Calculated properties

Ta₃Nb₂Bi (Cmmm); DFT-LDA (remark: doubtful: it includes the strain energy of another functional's geometry); mixing energy relative to Nb₅Bi and Ta₅Bi in the Cmmm structure: 10.69 meV per atom